Mo2NH (P6_3/mmc), spin-unpolarized by DFT-r2SCAN → ΔHf -0.35 eV atom⁻¹
Na3Ir4Ge4 (I-43m) by DFT-r2SCAN → ΔHf -0.37 eV atom⁻¹
Be2SiO4 (I-4) by DFT-PBE → ΔHf -2.65 eV atom⁻¹; vs experimental value: Be2SiO4 (phenacite, R-3): formation enthalpy -2149.3 kJ/mol (298 K)
Cr4ReB5 (Cmcm) by DFT-PBE → ΔHf -0.45 eV atom⁻¹
YbBi2O4I (P4/mmm) by DFT-r2SCAN → ΔHf -1.95 eV atom⁻¹
Lu5Ge3C (P6_3/mcm) by DFT-r2SCAN → ΔHf -0.84 eV atom⁻¹
NbO (P6_3/mmc) by DFT-PBE → ΔHf -1.63 eV atom⁻¹; vs experimental value: NbO (defect NaCl type, Pm-3m): formation enthalpy -406 kJ/mol
La2OsI2 (R-3m) by DFT-PBE → ΔHf -0.79 eV atom⁻¹
CaMn2F10 (C2) by r2SCAN+U → ΔHf -2.87 eV atom⁻¹
Ag2Te (Pn-3m), spin-unpolarized by r2SCAN+rVV10 → ΔHf 0.21 eV atom⁻¹; vs experimental value: Ag2Te (orthorhombic): formation enthalpy -36 kJ/mol (298 K)
Ca7Fe2O10 (P-3m1) by r2SCAN+U → ΔHf -2.86 eV atom⁻¹
BiSeBr (Pnma) by vdW-DF3-opt2 → ΔHf -0.55 eV atom⁻¹